DFT results

## reduced-density amorphous InGaZnO4 (ρ = 4.75 g cm⁻³), In atom (bonded to 4 O and 1 H; to 5 O without the defect; 1.97 Å from the defect) at an O vacancy holding one H (charge +1; as H on metal; the missing O was bonded to 2 In and 1 Ga; nearest metals Ga at 1.7 Å, In at 2.0 Å, In at 2.4 Å, Ga at 3.3 Å and Zn at 3.8 Å)
r2SCAN results
remark: such values missed their lab check, which had only other elements; a learned potential made the glass
quadrupole coupling C_Q of ¹¹⁵In: -94 MHz
field-gradient asymmetry η: 0.67

## a-InGaZnO (In:Ga:Zn = 5:1:3), In atom (bonded to 6 O; 2.52 Å from the defect) at interstitial H (charge +1; as a hydroxyl; nearest metals Zn at 2.2 Å, Ga at 2.4 Å, In at 2.5 Å, In at 2.8 Å and In at 2.9 Å)
LAK on r²SCAN geometries results
remark: such values missed their lab check, which had only other elements; a learned potential made the glass
quadrupole coupling C_Q of ¹¹⁵In: -139 MHz

## amorphous In-Ga oxide (In:Ga = 3:1), In atom (bonded to 6 O; 3.65 Å from the defect) at an O vacancy holding one H (charge -1; as H on metal; the missing O was bonded to 3 In and 1 Ga; nearest metals Ga at 1.6 Å, In at 2.3 Å, In at 2.6 Å, In at 3.0 Å and In at 3.6 Å)
r2SCAN results
remark: such values missed their lab check, which had only other elements; a learned potential made the glass; it may ionize in a larger cell; metals trap two of the electrons, and in HSE06 such forms are almost never as stable as charge +1
quadrupole coupling C_Q of ¹¹⁵In: 79 MHz
field-gradient asymmetry η: 0.83

## a-InGaZnO (In:Ga:Zn = 4:2:3), In atom (bonded to 5 O; 3.76 Å from the defect) at an O vacancy holding one H (charge +1; as H on metal; the missing O was bonded to 1 In, 1 Ga and 2 Zn; nearest metals Zn at 1.9 Å, Zn at 2.0 Å, Ga at 2.9 Å, Ga at 3.0 Å and In at 3.7 Å)
HSE06 on r²SCAN geometries results
remark: such values missed their lab check, which had only other elements; a learned potential made the glass; includes a lasting rearrangement of the glass
quadrupole coupling C_Q of ¹¹⁵In: 258 MHz

## a-InGaZnO (In:Ga:Zn = 3:1:1), In atom (bonded to 6 O; 3.50 Å from the defect) at an O vacancy (charge 0; the missing O was bonded to 3 In and 1 Ga; nearest metals Ga at 1.6 Å, In at 1.8 Å, In at 2.4 Å, In at 2.7 Å and In at 3.4 Å)
HSE06 on r²SCAN geometries results
remark: such values missed their lab check, which had only other elements; a learned potential made the glass
quadrupole coupling C_Q of ¹¹⁵In: -263 MHz

## non-crystalline In-Ga oxide of metal composition In:Ga = 1:5, In atom (bonded to 5 O; to 6 O without the defect; 2.55 Å from the defect) at an O vacancy holding two H (charge +2; as one H on metal and a hydroxyl; the missing O was bonded to 1 In and 3 Ga; nearest metals Ga at 1.9 Å, Ga at 2.2 Å, Ga at 2.3 Å, In at 2.5 Å and Ga at 3.6 Å)
HSE06 on r²SCAN geometries results
remark: such values missed their lab check, which had only other elements; a learned potential made the glass
quadrupole coupling C_Q of ¹¹⁵In: -159 MHz

## In2O3 (amorphous), In atom (bonded to 5 O; 3.92 Å from the defect) at interstitial H (charge +1; as a hydroxyl; nearest metals In at 2.5 Å, In at 2.6 Å, In at 2.9 Å, In at 3.1 Å and In at 3.3 Å)
LAK on r²SCAN geometries results
remark: such values missed their lab check, which had only other elements; a learned potential made the glass; the structure isn't a minimum in HSE06; the sign means little, as η is near 1
quadrupole coupling C_Q of ¹¹⁵In: 193 MHz

## amorphous In-Zn oxide (In:Zn = 1:1), In atom (bonded to 6 O; 2.98 Å from the defect) at an O vacancy holding two H (charge 0; as two H on metals; the missing O was bonded to 2 In and 1 Zn; nearest metals Zn at 1.9 Å, In at 2.0 Å, In at 2.1 Å, In at 3.1 Å and In at 3.4 Å)
LAK on r²SCAN geometries results
remark: such values missed their lab check, which had only other elements; a learned potential made the glass; includes a lasting rearrangement of the glass
quadrupole coupling C_Q of ¹¹⁵In: 102 MHz

## amorphous In-Ga-Zn oxide (In:Ga:Zn = 3:1:2), In atom (bonded to 5 O; 3.44 Å from the defect) at interstitial H (charge +1; as a hydroxyl; nearest metals Zn at 2.5 Å, In at 2.7 Å, Ga at 2.8 Å, Ga at 3.0 Å and In at 3.1 Å)
r2SCAN results
remark: such values missed their lab check, which had only other elements; a learned potential made the glass; the structure isn't a minimum in HSE06; the sign means little, as η is near 1
quadrupole coupling C_Q of ¹¹⁵In: -308 MHz
field-gradient asymmetry η: 0.92